With rev-vdW-DF2//r2SCAN+rVV10, we obtain for the reaction O-TaCl3(OH)* + H2O → O-TaCl2(OH)2* + HCl (co-reactant's ligand exchange; following O-H* + TaCl5 → O-TaCl4* + HCl and then O-TaCl4* + H2O → O-TaCl3(OH)* + HCl; the grafted Ta is bonded to one O and one OH of the surface) on α-cristobalite SiO<sub>2</sub>(101) surface with 4.9 single silanol groups/nm² (1.63 nm² cell) (remark: r2SCAN+rVV10 missed its lab check on barriers; no saddle was found) an E<sub>a</sub> (from the adsorbed state) of 1.08 eV and an overall barrier for reaction and desorption, taken as the largest uphill energy difference from any earlier to any later state of 1.08 eV.